Calculations on the Ga0.8125Al0.1875As/AlP0.75As0.25 heterojunction, coherently strained to (001)-oriented AlP0.75As0.25 with HSE06 with spin–orbit coupling yield a barrier height for electrons going from the first layer to the second layer of -0.514 eV, a barrier height for holes going from the first layer to the second layer of 0.967 eV, a calculated band gap Eg of the first layer of 1.66 eV and a calculated band gap Eg of the second layer of 2.11 eV.
With HSE06 with spin–orbit coupling, we obtain for the MgSe₀.₅₆₂₅S₀.₄₃₇₅/Zn₀.₆₈₇₅Hg₀.₃₁₂₅Se heterojunction, coherently strained to (001)-oriented Zn₀.₁₈₇₅Cd₀.₈₁₂₅Se a barrier height for electrons going from the first layer to the second layer of -1.37 eV, a barrier height for holes going from the first layer to the second layer of -1.17 eV, a calculated band gap Eg of the first layer of 3.59 eV and a calculated band gap Eg of the second layer of 1.06 eV.
Calculations on the Mg₀.₇₅Zn₀.₂₅Se/Cd₀.₅Zn₀.₅Se heterojunction, coherently strained to (001)-oriented InP with HSE06 with spin–orbit coupling yield a barrier height for electrons going from the first layer to the second layer of -0.738 eV, a barrier height for holes going from the first layer to the second layer of -0.619 eV, a calculated band gap Eg of the first layer of 3.11 eV and a calculated band gap Eg of the second layer of 1.75 eV.
With HSE06 with spin–orbit coupling, we obtain for Zn0.8125Cd0.1875Se0.75Te0.25/Zn0.875Cd0.125S0.1875Se0.0625Te0.75 on MgSe(001) a barrier height for electrons going from the first layer to the second layer of 0.421 eV, a barrier height for holes going from the first layer to the second layer of -0.342 eV, a calculated band gap Eg of the first layer of 1.65 eV and a calculated band gap Eg of the second layer of 1.73 eV.
With HSE06 with spin–orbit coupling, we obtain for the Al₀.₉₃₇₅Ga₀.₀₆₂₅As₀.₈₇₅P₀.₁₂₅/Ga₀.₈₁₂₅Al₀.₁₈₇₅As heterojunction, coherently strained to (110)-oriented GaAs a barrier height for electrons going from the first layer to the second layer of 0.0395 eV, a barrier height for holes going from the first layer to the second layer of -0.486 eV, a calculated band gap Eg of the first layer of 1.98 eV and a calculated band gap Eg of the second layer of 1.53 eV.
With HSE06 with spin–orbit coupling, we obtain for the Ga₀.₅₆₂₅In₀.₄₃₇₅Sb/In₀.₅Al₀.₅As₀.₃₁₂₅Sb₀.₆₈₇₅ heterojunction, coherently strained to (001)-oriented In₀.₃₇₅Al₀.₆₂₅Sb a barrier height for electrons going from the first layer to the second layer of 0.251 eV, a barrier height for holes going from the first layer to the second layer of 0.286 eV, a calculated band gap Eg of the first layer of 0.227 eV and a calculated band gap Eg of the second layer of 0.764 eV.
Calculations on the LaGaO₃/AgTaO₃ heterojunction, coherently strained to (001)-oriented SrTiO₃ with a dielectric-dependent hybrid with spin–orbit coupling (remark: this method failed a lab check: barrier for electrons) yield a barrier height for electrons going from the first layer to the second layer of -1.82 eV.
Calculations on the Si0.40625Ge0.5Sn0.09375/Ge0.5Si0.5 heterojunction, coherently strained to (001)-oriented Ge0.5Si0.5 with HSE06 with spin–orbit coupling yield a barrier height for electrons going from the first layer to the second layer of -0.0256 eV, a barrier height for holes going from the first layer to the second layer of 0.353 eV, a calculated band gap Eg of the first layer of 0.641 eV and a calculated band gap Eg of the second layer of 0.968 eV.
With HSE06 with spin–orbit coupling, we obtain for the Ga₀.₃₁₂₅In₀.₆₈₇₅As/InAs heterojunction, coherently strained to (001)-oriented In₀.₅Al₀.₅As a barrier height for electrons going from the first layer to the second layer of -0.0707 eV, a barrier height for holes going from the first layer to the second layer of -0.0911 eV, a calculated band gap Eg of the first layer of 0.479 eV and a calculated band gap Eg of the second layer of 0.318 eV.
Calculations on the GaSb/InAs₀.₅₆₂₅P₀.₁₈₇₅Sb₀.₂₅ heterojunction, coherently strained to (001)-oriented InAs with HSE06 with spin–orbit coupling yield a barrier height for electrons going from the first layer to the second layer of -0.768 eV, a barrier height for holes going from the first layer to the second layer of 0.354 eV, a calculated band gap Eg of the first layer of 0.610 eV and a calculated band gap Eg of the second layer of 0.196 eV.
With HSE06 with spin–orbit coupling, we obtain for InAs0.5625P0.4375/In0.6875Al0.3125As on InP(001) a barrier height for electrons going from the first layer to the second layer of 0.227 eV, a barrier height for holes going from the first layer to the second layer of 0.00919 eV, a calculated band gap Eg of the first layer of 0.767 eV and a calculated band gap Eg of the second layer of 1.00 eV.
Calculations on Al0.5Ga0.5As0.8125Sb0.1875/In0.1875Ga0.8125As0.5625Sb0.4375 on InP(001) with HSE06 with spin–orbit coupling yield a barrier height for electrons going from the first layer to the second layer of -0.404 eV, a barrier height for holes going from the first layer to the second layer of -0.381 eV, a calculated band gap Eg of the first layer of 1.36 eV and a calculated band gap Eg of the second layer of 0.576 eV.
Calculations on In0.25Al0.75Sb/In0.9375Ga0.0625As0.4375Sb0.5625 on In0.25Al0.75Sb(001) with HSE06 with spin–orbit coupling (remark: a layer has next to no gap) yield a barrier height for electrons going from the first layer to the second layer of -1.23 eV, a barrier height for holes going from the first layer to the second layer of -0.164 eV, a calculated band gap Eg of the first layer of 1.42 eV and a calculated band gap Eg of the second layer of 0.0242 eV.
With HSE06 with spin–orbit coupling, we obtain for the Cd₀.₆₂₅Zn₀.₃₇₅Se/Cd₀.₅₆₂₅Mg₀.₄₃₇₅S₀.₃₁₂₅Se₀.₆₈₇₅ heterojunction, coherently strained to (001)-oriented Zn₀.₆₂₅Cd₀.₃₇₅Se a barrier height for electrons going from the first layer to the second layer of 0.277 eV, a barrier height for holes going from the first layer to the second layer of 0.456 eV, a calculated band gap Eg of the first layer of 1.60 eV and a calculated band gap Eg of the second layer of 2.34 eV.
Calculations on In0.5625Ga0.4375P/InP on InP(110) with HSE06 with spin–orbit coupling yield a barrier height for electrons going from the first layer to the second layer of 0.0351 eV, a barrier height for holes going from the first layer to the second layer of 0.152 eV, a calculated band gap Eg of the first layer of 1.20 eV and a calculated band gap Eg of the second layer of 1.38 eV.
With HSE06 with spin–orbit coupling, we obtain for the Ga₀.₀₆₂₅In₀.₉₃₇₅As/InP₀.₆₈₇₅As₀.₃₁₂₅ heterojunction, coherently strained to (001)-oriented InP₀.₉₃₇₅Sb₀.₀₆₂₅ a barrier height for electrons going from the first layer to the second layer of 0.320 eV, a barrier height for holes going from the first layer to the second layer of 0.351 eV, a calculated band gap Eg of the first layer of 0.342 eV and a calculated band gap Eg of the second layer of 1.01 eV.
Calculations on the In₀.₆₈₇₅Ga₀.₃₁₂₅As₀.₈₁₂₅Sb₀.₁₈₇₅/In₀.₄₃₇₅Al₀.₅₆₂₅As₀.₈₁₂₅Sb₀.₁₈₇₅ heterojunction, coherently strained to (001)-oriented InP with HSE06 with spin–orbit coupling yield a barrier height for electrons going from the first layer to the second layer of 0.658 eV, a barrier height for holes going from the first layer to the second layer of 0.356 eV, a calculated band gap Eg of the first layer of 0.301 eV and a calculated band gap Eg of the second layer of 1.32 eV.
With HSE06 with spin–orbit coupling, we obtain for the Zn₀.₈₇₅Mg₀.₁₂₅Se₀.₁₂₅Te₀.₈₇₅/Cd₀.₈₁₂₅Mg₀.₁₈₇₅S₀.₁₈₇₅Se₀.₈₁₂₅ heterojunction, coherently strained to (001)-oriented InP a barrier height for electrons going from the first layer to the second layer of -1.19 eV, a barrier height for holes going from the first layer to the second layer of 1.01 eV, a calculated band gap Eg of the first layer of 1.99 eV and a calculated band gap Eg of the second layer of 1.81 eV.
With HSE06 with spin–orbit coupling, we obtain for the CdSe/MgTe heterojunction, coherently strained to (001)-oriented Zn₀.₅Cd₀.₅Te a barrier height for electrons going from the first layer to the second layer of 1.81 eV, a barrier height for holes going from the first layer to the second layer of -0.0382 eV, a calculated band gap Eg of the first layer of 1.25 eV and a calculated band gap Eg of the second layer of 3.02 eV.
Calculations on the GaAs/Mg₀.₈₁₂₅Cd₀.₁₈₇₅S heterojunction, coherently strained to (110)-oriented Ge with HSE06 with spin–orbit coupling (remark: this method failed a lab check: barrier for electrons) yield a barrier height for electrons going from the first layer to the second layer of 0.279 eV.
Calculations on the MgS/MgTe₀.₁₂₅S₀.₈₇₅ heterojunction, coherently strained to (110)-oriented GaAs with HSE06 with spin–orbit coupling yield a barrier height for electrons going from the first layer to the second layer of -0.0486 eV, a barrier height for holes going from the first layer to the second layer of -1.04 eV, a calculated band gap Eg of the first layer of 4.53 eV and a calculated band gap Eg of the second layer of 3.44 eV.
With HSE06 with spin–orbit coupling, we obtain for Al0.3125Ga0.6875As/In0.625Ga0.375P on GaAs(001) a barrier height for electrons going from the first layer to the second layer of -0.236 eV, a barrier height for holes going from the first layer to the second layer of 0.263 eV, a calculated band gap Eg of the first layer of 1.72 eV and a calculated band gap Eg of the second layer of 1.75 eV.
With HSE06 with spin–orbit coupling, we obtain for GaAs/In0.3125Al0.6875P on Al0.75Ga0.25As(001) a barrier height for electrons going from the first layer to the second layer of 0.00663 eV, a barrier height for holes going from the first layer to the second layer of 0.781 eV, a calculated band gap Eg of the first layer of 1.28 eV and a calculated band gap Eg of the second layer of 2.07 eV.
With HSE06 with spin–orbit coupling, we obtain for the Ga₀.₃₇₅In₀.₆₂₅As/In₀.₄₃₇₅Al₀.₅₆₂₅As₀.₇₅P₀.₂₅ heterojunction, coherently strained to (001)-oriented InP a barrier height for electrons going from the first layer to the second layer of 0.775 eV, a barrier height for holes going from the first layer to the second layer of 0.359 eV, a calculated band gap Eg of the first layer of 0.536 eV and a calculated band gap Eg of the second layer of 1.67 eV.